With hybrid DFT (HSE06), we obtain for cesium sodium oxide (CsNaO) (R-3m, No. 166) a calculated E_g^dir of 2.88 eV.

Calculations on Th3N3BrF2 (R-3m, No. 166) with r2SCAN+rVV10 yield a calculated E_g^dir of 0.05 eV.